Q: What does rev-vdW-DF2 give for the reaction MoO2(acac)2* → MoO(acac)2* + O* on Mo(321) precovered with 1.2 acac per nm² (1.67 nm² cell, acac: acetylacetonate) (remark: this method missed its lab check on clean surfaces' barriers; the saddle has no imaginary mode on a rigid slab)?
A: The E_a from the adsorbed reactant is 0.64 eV and the E_a,app (from the gas-phase reactant) is -5.54 eV.

Task: estimate the r2SCAN+rVV10//rev-vdW-DF2 result for Rh(hexafluoroacetylacetonate)* → Rh* + hexafluoroacetylacetonate* on Rh(100) (hfac: hexafluoroacetylacetonate) (remark: the same calculation in rev-vdW-DF2 missed its lab check; a bond is so stretched that an adsorbate may be little more than its pieces).
Answer: E_a from the adsorbed reactant 0.31 eV